DFT results

When Zn5Te4S (Imm2) is calculated with perturbation theory (r2SCAN), the high-frequency dielectric constant used as input to AMSET is 7.5.

We ran perturbation theory (r2SCAN) on Cd2GeP4Si (I-4, #82) (temperature: 900, bands: hse06, carriers: holes, doping: 19) and found that its high-frequency dielectric constant used as input to AMSET is 10.2.

When GeNa2O5Ti (P4/nmm, #129) is calculated with perturbation theory (r2SCAN), the high-frequency dielectric constant used as input to AMSET is 3.2.

When orthorhombic magnesium tin nitride is calculated with perturbation theory (r2SCAN), the high-frequency dielectric constant used as input to AMSET is 5.5.

When U2V2O11 (uranyl divanadate) (P21/c, #14) is calculated with perturbation theory (r2SCAN), the high-frequency dielectric constant used as input to AMSET is 3.8.

We ran perturbation theory (r2SCAN) on zinc-blende indium(III) phosphide (F-43m, #216) and found that its high-frequency dielectric constant used as input to AMSET is 9.6.

When In2Se4Te (I4/m, #87) is calculated with perturbation theory (r2SCAN), the high-frequency dielectric constant used as input to AMSET is 9.0.

When Bi4MgTe7 (P-3m1, #164) is calculated with perturbation theory (r2SCAN), the high-frequency dielectric constant used as input to AMSET is 19.4.

When K2Se3Sn (P-1, #2) is calculated with perturbation theory (r2SCAN), the high-frequency dielectric constant used as input to AMSET is 4.3.

We ran perturbation theory (r2SCAN) on GeTe4Zr (Cmc21, #36) (temperature: 600, bands: hse06, carriers: electrons, doping: 19) and found that its high-frequency dielectric constant used as input to AMSET is 13.5.

When OSb2Se2 (C2/m, #12) is calculated with perturbation theory (r2SCAN), the high-frequency dielectric constant used as input to AMSET is 10.0.

When In2Se3 (diindium triselenide) (Cc, #9) (temperature: 600, bands: hse06, carriers: holes, doping: 19) is calculated with perturbation theory (r2SCAN), the high-frequency dielectric constant used as input to AMSET is 7.0.